Simulation summary

## TiFe14Al in Cmmm, (0 0 1) face
RPBE results
DFT (RPBE) adsorption energy for O*: -1.057 eV

## Bi2Sn3Te6 in R-3m, (0001) face
RPBE results
DFT (RPBE) adsorption energy for O*: 1.99 eV
DFT (RPBE) adsorption energy for S*: 1.05 eV
difference in energy of adsorption (O minus S) at the GGA-RPBE level: 0.94 eV

## TiWCu in P4/nmm, (0 0 1) face
RPBE results
DFT (RPBE) adsorption energy for O*: -2.63 eV

## Zr2Co12P7 in P-6, (10-10) face, slab: large
RPBE results
DFT (RPBE) adsorption energy for O*: -1.464 eV

## Ti2FeCoSb2 in R3m, (11-20) face, slab: large
RPBE results
DFT (RPBE) adsorption energy for O*: -1.57 eV

## Ca4RuO6 in R-3c, (11-20) face
RPBE results
DFT (RPBE) adsorption energy for O*: 1.64 eV
DFT (RPBE) adsorption energy for Cl*: -1.35 eV
difference in energy of adsorption (O minus Cl) at the GGA-RPBE level: 2.98 eV

## Cu3AsSe3S in Cm
RPBE results
DFT (RPBE) adsorption energy for O*: 1.731 eV
OOH adsorption energy (RPBE): 4.10 eV
difference in adsorption energy (O minus OOH) calculated with the RPBE functional: -2.37 eV

## ZrBeB in P-6m2, (0001) surface, slab: large
RPBE results
DFT (RPBE) adsorption energy for O*: -3.304 eV

## Ti4NiBi2 in I4/mcm, (0 0 1) face, slab: large
RPBE results
DFT (RPBE) adsorption energy for O*: -2.058 eV

## HfTaRe in Imma, (121) surface
RPBE results
DFT (RPBE) adsorption energy for O*: -3.262 eV

## GdCo3B2 in P6/mmm, (10-10) face, slab: large
RPBE results
DFT (RPBE) adsorption energy for O*: -1.612 eV

## MnCo5Al4 in P4/mmm, (1 1 0) face, slab: large
RPBE results
DFT (RPBE) adsorption energy for O*: -0.59 eV